Computed values

hexagonal close-packed Ni, (11-20) surface, 5.0 Å film by DFT-PBE => surface energy per unit area 2.25 J/m^2 [measured: Ni (Fm-3m): mean surface energy = 1.82 J/m²]